Calculated properties

Formula & System & Functional & Remark & Result \\
\hline
InGaZnO4 (amorphous) & one He atom, at the bottleneck of one simulation cell, within a ring of 3 Ga, 1 Zn and 4 O, centered 1.67 Å from the nearest atom of the unperturbed glass, shortest contact He···O 2.05 Å & r²SCAN+rVV10 & not checked against measurements; a learned potential made the glass & permeation barrier (highest point on the lowest-barrier path through the glass, relative to the free gas) 1.39 eV; diffusion barrier (highest point on the lowest-barrier path through the glass, relative to the lowest-energy site) 0.97 eV; change in the permeation barrier due to zero-point motion 0.08 eV \\
organosilicate glass (SiCOH) in porous form (methyl:Si = 2:3, cell formula Si27C18O45H54) & one Cl2 molecule, at the bottleneck in one periodic cell, closest contact 3.04 Å between Cl of the gas and H of the glass, opening centred 2.9 Å from the nearest atom of the undisturbed structure & r²SCAN on r²SCAN+rVV10 geometries & not checked against measurements; the glass is a bond-switching model; for the intact gas, which may also react with the glass; what the saddle joins is unconfirmed; one of the path's saddles is unconfirmed, so the barrier may be too low; the top is approximate, as no saddle converged & permeation barrier (highest point on the lowest-barrier path through the glass, relative to the free gas) -0.08 eV; diffusion barrier (highest point on the lowest-barrier path through the glass, relative to the lowest-energy site) 0.11 eV \\
densified vitreous SiO2 & one CO2 molecule, at the critical doorway of a single cell, a ring made of 9 Si and 9 O, centred 1.87 Å from the nearest atom in the unperturbed glass structure, O–O closest approach of 2.25 Å & rev-vdW-DF2 on r²SCAN+rVV10 geometries & not checked against measurements; the glass is a bond-switching model & permeation barrier (highest point on the lowest-barrier path through the glass, relative to the free gas) 2.66 eV; diffusion barrier (highest point on the lowest-barrier path through the glass, relative to the lowest-energy site) 2.25 eV \\
hydrogenated a-SiCN containing 21 atom % H (Si46N32C26H28 supercell) & one Ne atom, at the bottleneck of one simulation cell, in a ring of 6 Si, 3 C and 3 N atoms, centered 0.69 Å from the nearest atom of the unperturbed glass, shortest contact Ne–H 2.15 Å & rev-vdW-DF2 on r²SCAN+rVV10 geometries & not checked against measurements; the glass is a bond-switching model; bonds of the glass change & permeation barrier (highest point on the lowest-barrier path through the glass, relative to the free gas) 2.04 eV \\
Si4O5N2 (amorphous) & one Cl2 molecule & rev-vdW-DF2 on r²SCAN+rVV10 geometries & not checked against measurements; a learned potential made the glass; for the intact gas, which may also react with the glass & median Ea for permeation (highest transition state on the easiest route through the glass vs. the free gas, n = 5 cells) 2.64 eV; median migration energy Em of 5 model cells (deepest site to the peak of the lowest-barrier path across the glass) 3.08 eV \\
glassy phosphosilicate network of composition Si32P4O74 with 0.125 P atoms per Si & one Xe atom, at the bottleneck of one simulation cell, within a ring of 9 Si, 1 P and 10 O, centered 2.3 Å from the nearest atom of the unperturbed glass, shortest contact Xe···O 2.79 Å & PBE0-D3(BJ) on r²SCAN+rVV10 geometries & not checked against measurements; the glass is a bond-switching model & permeation barrier (highest point on the lowest-barrier path through the glass, relative to the free gas) 2.30 eV; diffusion barrier (highest point on the lowest-barrier path through the glass, relative to the lowest-energy site) 2.61 eV \\
Nb2O5 (amorphous) & one H2 molecule, at one supercell's bottleneck, ringed by 6 Nb and 6 O atoms and centred 1.95 Å from the nearest atom of the empty host, with a closest H–O contact of 1.93 Å & PBE0-D3(BJ) on r²SCAN+rVV10 geometries & not checked against measurements; a learned potential made the glass & permeation barrier (highest point on the lowest-barrier path through the glass, relative to the free gas) 0.69 eV; diffusion barrier (highest point on the lowest-barrier path through the glass, relative to the lowest-energy site) 0.90 eV \\
Si2N2O (amorphous) & one triplet O2 molecule, in the limiting constriction of one cell, whose centre lies 1 Å from the nearest atom of the undistorted network, shortest contact 2.14 Å for O···O & r²SCAN+rVV10 & not checked against measurements; a learned potential made the glass; the search can miss sites where the gas takes an electron or reacts; for the intact gas, which may also react with the glass; the gas reacts beyond the saddle; the gas is partly an ion, which semilocal DFT favours; another electronic state may be lower & permeation barrier (highest point on the lowest-barrier path through the glass, relative to the free gas) 5.30 eV; diffusion barrier (highest point on the lowest-barrier path through the glass, relative to the lowest-energy site) 5.34 eV; change in the permeation barrier due to zero-point motion 0.06 eV \\
amorphous HfO2 & one H2 molecule, at one cell's bottleneck, in a ring of 4 Hf and 4 O atoms, centred 1.28 Å from the nearest atom of the undisturbed glass, closest contact H to O 1.48 Å & rev-vdW-DF2 on r²SCAN+rVV10 geometries & not checked against measurements; a learned potential made the glass; bonds of the glass change; for the intact gas, which may also react with the glass & permeation barrier (highest point on the lowest-barrier path through the glass, relative to the free gas) 2.61 eV; diffusion barrier (highest point on the lowest-barrier path through the glass, relative to the lowest-energy site) 2.17 eV \\
Si28B6P4O75 glass (a borophosphosilicate with Si, B and P in the atomic proportions 14:3:2) & one H2O molecule, at the limiting constriction of one cell, ringed by 6 Si, 1 B, 1 P and 8 O atoms, centre 2.13 Å from the nearest atom of the unperturbed matrix, nearest contact H–O at 1.77 Å & r²SCAN on r²SCAN+rVV10 geometries & not checked against measurements; the glass is a bond-switching model; a lower path may be missing & permeation barrier (highest point on the lowest-barrier path through the glass, relative to the free gas) 0.17 eV; diffusion barrier (highest point on the lowest-barrier path through the glass, relative to the lowest-energy site) 0.96 eV \\
a-SiOCN containing 11 at.% H (Si40O40N18C10H14 cell) & one NO molecule, at the bottleneck in one periodic cell, closest contact 2.02 Å between N of the gas and H of the glass, opening centred 1.88 Å from the nearest atom of the undisturbed structure & r²SCAN+rVV10 & not checked against measurements; the glass is a bond-switching model; the search can miss sites where the gas takes an electron or reacts; the gas only turns or shifts at the saddle & permeation barrier (highest point on the lowest-barrier path through the glass, relative to the free gas) -0.02 eV; diffusion barrier (highest point on the lowest-barrier path through the glass, relative to the lowest-energy site) 0.35 eV; change in the permeation barrier due to zero-point motion 0.04 eV \\
HfSiO4 (amorphous) & one Kr atom, at the bottleneck of one simulation cell, within a ring of 4 Hf, 2 Si and 6 O, centered 2.04 Å from the nearest atom of the unperturbed glass, shortest contact Kr···O 2.67 Å & r²SCAN on r²SCAN+rVV10 geometries & not checked against measurements; a learned potential made the glass; the top is approximate, as no saddle converged & permeation barrier (highest point on the lowest-barrier path through the glass, relative to the free gas) 2.36 eV; diffusion barrier (highest point on the lowest-barrier path through the glass, relative to the lowest-energy site) 2.49 eV \\
Al2O3 (amorphous) & one N2 molecule, in one cell's bottleneck window, ringed by 5 aluminum and 5 oxygen atoms, centered 0.79 Å from the nearest atom of the unperturbed matrix, closest approach 2.18 Å between nitrogen and aluminum & rev-vdW-DF2 on r²SCAN+rVV10 geometries & not checked against measurements; a learned potential made the glass; bonds of the glass change; for the intact gas, which may also react with the glass; a lower path may be missing & permeation barrier (highest point on the lowest-barrier path through the glass, relative to the free gas) 5.48 eV; diffusion barrier (highest point on the lowest-barrier path through the glass, relative to the lowest-energy site) 4.49 eV \\
fluorosilicate glass (SiOF) with 7% F (modelled as Si36F8O68) & one triplet O2 molecule, at one cell's bottleneck, centred 2.51 Å from the nearest atom of the undisturbed glass, closest contact O to F 2.64 Å & r²SCAN on r²SCAN+rVV10 geometries & not checked against measurements; the glass is a bond-switching model; the search can miss sites where the gas takes an electron or reacts & permeation barrier (highest point on the lowest-barrier path through the glass, relative to the free gas) 0.20 eV; diffusion barrier (highest point on the lowest-barrier path through the glass, relative to the lowest-energy site) 0.30 eV \\
amorphous BN with sp² bonding & one Ne atom, at one supercell's bottleneck, ringed by 7 B and 7 N atoms and centred 1.63 Å from the nearest atom of the empty host, with a closest Ne–N contact of 2.33 Å & rev-vdW-DF2 on r²SCAN+rVV10 geometries & not checked against measurements; the glass is a bond-switching model; bonds of the glass change & permeation barrier (highest point on the lowest-barrier path through the glass, relative to the free gas) 1.53 eV; diffusion barrier (highest point on the lowest-barrier path through the glass, relative to the lowest-energy site) 1.66 eV \\
OSG (SiCOH) with one methyl group per three Si atoms (modeled as Si30C10O55H30) & one H2 molecule, one supercell's bottleneck, ring window of 11 Si + 11 O atoms, centered 1.76 Å from the nearest atom of the guest-free host, minimum contact distance d(H–H) = 2.01 Å & r²SCAN+rVV10 & not checked against measurements; the glass is a bond-switching model & permeation barrier (highest point on the lowest-barrier path through the glass, relative to the free gas) 0.32 eV; diffusion barrier (highest point on the lowest-barrier path through the glass, relative to the lowest-energy site) 0.44 eV; change in the permeation barrier due to zero-point motion 0.09 eV \\
Ta2O5 (amorphous) & one He atom, at one supercell's bottleneck, ringed by 5 Ta and 5 O atoms and centred 1.84 Å from the nearest atom of the empty host, with a closest He–O contact of 2.37 Å & rev-vdW-DF2 on r²SCAN+rVV10 geometries & not checked against measurements; a learned potential made the glass & permeation barrier (highest point on the lowest-barrier path through the glass, relative to the free gas) 0.39 eV; diffusion barrier (highest point on the lowest-barrier path through the glass, relative to the lowest-energy site) 0.40 eV \\
amorphous SiBCN with 8% H (modelled as Si28B24N54C8H10) & one triplet O2 molecule, at one cell's bottleneck, centred 0.59 Å from the nearest atom of the undisturbed glass, closest contact O to Si 1.92 Å & PBE0-D3(BJ) on r²SCAN+rVV10 geometries & not checked against measurements; the glass is a bond-switching model; bonds of the glass change; the search can miss sites where the gas takes an electron or reacts; for the intact gas, which may also react with the glass; the gas reacts beyond the saddle; counted from a lower form of the glass; the gas is partly an ion, which semilocal DFT favours; some of the gas's spin passes to the glass; another electronic state may be lower & permeation barrier (highest point on the lowest-barrier path through the glass, relative to the free gas) 2.49 eV; diffusion barrier (highest point on the lowest-barrier path through the glass, relative to the lowest-energy site) 2.63 eV \\
OSG (SiCOH) with a Si-CH2-Si to Si-O-Si ratio of 1:3 (Si32C16O48H32 cell) & one CO molecule, at the bottleneck of a single glass model, ring made of 8 Si, 2 C and 6 O, centered 2.13 Å from the nearest atom of the undeformed glass, closest gas–glass pair O–H at 2.21 Å & r²SCAN+rVV10 & not checked against measurements; the glass is a bond-switching model & permeation barrier (highest point on the lowest-barrier path through the glass, relative to the free gas) 0.78 eV; diffusion barrier (highest point on the lowest-barrier path through the glass, relative to the lowest-energy site) 1.10 eV; change in the permeation barrier due to zero-point motion 0.06 eV \\
hydrogenated amorphous silicon carbide (a-SiC:H, 42 at.% H, Si40C44H60 cell) & one Ne atom, in one cell's bottleneck window, ringed by 9 silicon and 9 carbon atoms, centered 1.67 Å from the nearest atom of the unperturbed matrix, closest approach 2.05 Å between neon and hydrogen & PBE0-D3(BJ) on r²SCAN+rVV10 geometries & not checked against measurements; the glass is a bond-switching model & permeation barrier (highest point on the lowest-barrier path through the glass, relative to the free gas) 0.94 eV; diffusion barrier (highest point on the lowest-barrier path through the glass, relative to the lowest-energy site) 1.04 eV \\
hydrogen-free a-SiOC containing 9 at.% carbon (Si42C10O64 cell) & one CO2 molecule, at one supercell's bottleneck, ringed by 7 Si and 7 O atoms and centred 2.27 Å from the nearest atom of the empty host, with a closest C–O contact of 2.43 Å & r²SCAN on r²SCAN+rVV10 geometries & not checked against measurements; the glass is a bond-switching model; for the intact gas, which may also react with the glass & permeation barrier (highest point on the lowest-barrier path through the glass, relative to the free gas) 1.03 eV; diffusion barrier (highest point on the lowest-barrier path through the glass, relative to the lowest-energy site) 1.27 eV \\
a-SiO2 (1 OH per 6 Si, Si36O75H6 supercell) & one NH3 molecule & rev-vdW-DF2 on r²SCAN+rVV10 geometries & not checked against measurements; the glass is a bond-switching model; in some cells what the saddle joins is unconfirmed, or the barrier is only a lower bound for its path, or a lower path may be missing, or one of the path's saddles is unconfirmed, so the barrier may be too low & median Ea for permeation (highest transition state on the easiest route through the glass vs. the free gas, n = 5 cells) 0.37 eV; median migration energy Em of 5 model cells (deepest site to the peak of the lowest-barrier path across the glass) 1.08 eV \\
hydrogenated a-C containing 36 atom % H (C96H54 supercell) & one NO molecule, at the bottleneck of one cell, 17-membered C ring, centered 1.46 Å from the nearest atom of the unperturbed glass, shortest contact N–H 1.98 Å & rev-vdW-DF2 on r²SCAN+rVV10 geometries & not checked against measurements; the glass is a bond-switching model; the search can miss sites where the gas takes an electron or reacts; a lower path may be missing & permeation barrier (highest point on the lowest-barrier path through the glass, relative to the free gas) 1.39 eV; diffusion barrier (highest point on the lowest-barrier path through the glass, relative to the lowest-energy site) 1.68 eV \\
a-Si:H with C_H = 10 at.% (simulation cell: H12Si108) & one N2 molecule, at the bottleneck of one cell, 11-membered Si ring, centered 1.91 Å from the nearest atom of the unperturbed glass, shortest contact N–H 2.22 Å & r²SCAN+rVV10 & not checked against measurements; a learned potential made the glass; bonds of the glass change; for the intact gas, which may also react with the glass; the gas is partly an ion, which semilocal DFT favours & permeation barrier (highest point on the lowest-barrier path through the glass, relative to the free gas) 3.79 eV; diffusion barrier (highest point on the lowest-barrier path through the glass, relative to the lowest-energy site) 4.05 eV; change in the permeation barrier due to zero-point motion 0.04 eV \\